r2SCAN predicts that Ca4Au [Pm-3m] has an interband ε2 (3 eV) of 3.2 and an interband ε2 (5 eV) of 2.1.
r2SCAN gives MgPd3B [Cm] an interband ε2 (0.5 eV) of 68, an interband ε2 (0.75 eV) of 48, an interband ε2 (1 eV) of 33, an interband ε2 (1.25 eV) of 31, an interband ε2 (1.5 eV) of 22 and an interband ε2 (2 eV) of 13.
r2SCAN predicts that Al5 Pd2 Zr1 [I4/mmm] has an interband ε2 (0.5 eV) of 24, an interband ε2 (0.75 eV) of 20, an interband ε2 (1 eV) of 26, an interband ε2 (1.25 eV) of 28, an interband ε2 (1.5 eV) of 28 and an interband ε2 (2 eV) of 27.
r2SCAN predicts that cubic Laves phase PrFe2 has an interband ε2 (0.5 eV) of 60, an interband ε2 (0.75 eV) of 50, an interband ε2 (1 eV) of 52, an interband ε2 (1.25 eV) of 42, an interband ε2 (1.5 eV) of 32 and an interband ε2 (2 eV) of 27.
r2SCAN gives ZrCoSi2 [Immm] an interband ε2 (3 eV) of 19 and an interband ε2 (5 eV) of 13.
r2SCAN gives Ag2 Au3 Ga1 [C2/c] an interband ε2 (0.5 eV) of 109, an interband ε2 (0.75 eV) of 63, an interband ε2 (1 eV) of 36, an interband ε2 (1.25 eV) of 24, an interband ε2 (1.5 eV) of 17 and an interband ε2 (2 eV) of 7.1.
r2SCAN predicts that Cu1 In2 La1 [I4/mmm] has an interband ε2 (3 eV) of 8.4 and an interband ε2 (5 eV) of 6.5.
r2SCAN predicts that As2 Ca2 Pd3 [C2/m] has an interband ε2 (0.5 eV) of 29, an interband ε2 (0.75 eV) of 33, an interband ε2 (1 eV) of 26, an interband ε2 (1.25 eV) of 14, an interband ε2 (1.5 eV) of 12 and an interband ε2 (2 eV) of 13.
r2SCAN predicts that Ag2CuGeS4 [I-4] has an interband ε2 (3 eV) of 2.3 and an interband ε2 (5 eV) of 6.9.
r2SCAN gives V4W3Ru2 [P-3m1] an interband ε2 (3 eV) of 27 and an interband ε2 (5 eV) of 16.
r2SCAN predicts that C5 Nb4 Ta1 [Immm] has an interband ε2 (0.5 eV) of 23, an interband ε2 (0.75 eV) of 27, an interband ε2 (1 eV) of 11, an interband ε2 (1.25 eV) of 8.1, an interband ε2 (1.5 eV) of 8.6 and an interband ε2 (2 eV) of 8.9.
r2SCAN gives Ag2 Al1 Ga1 Sr1 [P4/nmm] an interband ε2 (3 eV) of 3.5 and an interband ε2 (5 eV) of 4.2.
r2SCAN predicts that Cu1 La1 Pd1 Sb2 [P4/nmm] has an interband ε2 (0.5 eV) of 70, an interband ε2 (0.75 eV) of 33, an interband ε2 (1 eV) of 26, an interband ε2 (1.25 eV) of 18, an interband ε2 (1.5 eV) of 20 and an interband ε2 (2 eV) of 18.
r2SCAN predicts that Mn4 Mo1 Sc1 [F-43m] has an interband ε2 (3 eV) of 18 and an interband ε2 (5 eV) of 9.2.
r2SCAN gives Au1 Cu2 Sb8 Y4 [I-42m] an interband ε2 (3 eV) of 16 and an interband ε2 (5 eV) of 7.8.
r2SCAN gives Y2NiIr2 [Immm] an interband ε2 (3 eV) of 14 and an interband ε2 (5 eV) of 8.5.